Zr4GaP [P4/mcc, no. 124]
functional: r²SCAN
nearest-neighbour Ga–Ga distance: 2.70 Å
nearest-neighbour P–P distance: 2.70 Å
minimum zirconium–phosphorus bond distance d_min: 2.77 Å

Li4RaB2N4 [C2/c, no. 15]
functional: r²SCAN shifted to the HSE06 gap
direct absorption onset at α = 1 μm⁻¹: 4.77 eV
calculated energy difference ΔE (absorption onset minus band gap): 1.04 eV
direct absorption onset at α = 10 μm⁻¹: 5.22 eV
α at 589 nm (direct transitions only): 0.00 per μm
theoretical maximum power conversion efficiency of a 0.5 μm thick solar cell from direct absorption: 0.0 %

half-Heusler HfIrSb
functional: r²SCAN
band gap pressure coefficient: 55.5 meV/GPa
calculated dE_g/d ln V: -9.38 eV
calculated dE_g^dir/d ln V: -9.38 eV
incompressibility K: 169 GPa

LaPdSnGe [Cmcm]
functional: r²SCAN
number of electrons in occupied 4p states per Ge atom: 2.7
DOS-weighted average of E − E_F over occupied Ge 4p states: -3.11 eV